First-principles data

| Compound | Symmetry | Case | Method | Remark | Binding energy to the dislocation (positive = attractive) at a Fermi level 0.22 eV above the VBM [eV] | Binding energy to the dislocation (positive = attractive) at a Fermi level 0.95 eV above the VBM [eV] |
|---|---|---|---|---|---|---|
| Si | Fd-3m, #227 | Zn interstitial at the perfect screw dislocation, Burgers vector 1/2⟨110⟩, line along ⟨110⟩, core structure: glide set, reconstructed with a double period, one defect per 15.4 Å of line | HSE06 on r2SCAN geometries | the same calculation in r2SCAN missed its lab check; the clean core has a lower form, which was corrected for | 1.02 | 1.59 |